Calculated properties

Crystal	Space group	System	Theory	Remark	Result	observed
ordered Mg0.5Cd0.25Zn0.25O	P-4m2	at 8 GPa	SCAN0	-	calculated smallest direct gap 4.014 eV	-
AgNaCdSiS4	I-4	-	Hartree-Fock	without LO-TO splitting	highest zone-center phonon 540 cm⁻¹	-
rutile SnO2	-	-3% uniaxial strain along [110]	HSE06	-	calculated band gap 2.98 eV	unstrained SnO2 (rutile, P42/mnm): band gap 3.7 eV
rock-salt GaTe	Fm-3m	-3% uniaxial strain along [111], other dimensions held	HISS+SOC	-	density of states within about 0.2 eV of the Fermi level 0.363 states/eV per atom; mean Fermi velocity 12.13 10⁵ m/s; energy relative to the unstrained cell 3.128 meV/atom; uniaxial stress, positive in tension -1.499 GPa	-
MgBeZn2O4	P3m1	-	PBEsol	-	bulk modulus 145 GPa	-
ordered SrPdMnSi1.5Ge0.5	C2	-	optB86b-vdW	-	magnetic moment 0.55 μB per atom	-
MgZnO2	P4/mmm	+1.5% uniaxial strain along [110]	PBEsol	-	lowest optical phonon at the zone centre (negative if imaginary) 169.2 cm⁻¹; mean lattice thermal conductivity at 300 K 14.92 W/(m K); lattice thermal conductivity across the c axis at 300 K 15.51 W/(m K); lattice thermal conductivity along the c axis at 300 K 13.74 W/(m K); mean lattice thermal conductivity at 300 K with a single isotope of each element 15.27 W/(m K)	-
SrTiP2O8	C2/m	on the lattice of SrHfP2O8	HSE06	-	calculated smallest direct gap 4.172 eV	-
Heusler MnCo2Si	-	+4.5% biaxial strain in the (110) plane, other dimensions held	MACE-MPA-0 (machine-learned potential)	-	energy relative to the unstrained cell 56.82 meV/atom; mean in-plane stress, positive in tension 16.25 GPa	-
AlBN2	Pm	-1% uniaxial strain along [100]	LDA	doubtful: it relaxed to a cell whose proportions differ from the given one's by over 8%	calculated band gap 2.19 eV	-
NbNiCu2	P4mm	-	HISS	without LO-TO splitting	highest zone-center phonon 263 cm⁻¹	-
ordered Ti2BiSb0.5As2.5	Pm	-	r²SCAN	-	density 7.903 g/cm³; mean distance to the nearest neighbour 2.691 Å; lattice constant a 6.345 Å; lattice constant b 5.762 Å; lattice constant c 6.356 Å; β of the conventional cell 91.33 °	-